First-principles data

r²SCAN+rVV10 run on SiMe3(OH) adsorbed on fluorinated α-Al2O3(0001), with 15.3 bridging F per nm², coverage 0.73 per nm², intact finished: min. nonbonded d(O···Al), O in adsorbate, Al in surface = 3.19 angstrom, largest adsorption-induced change in Si-C bond length = -0.010 angstrom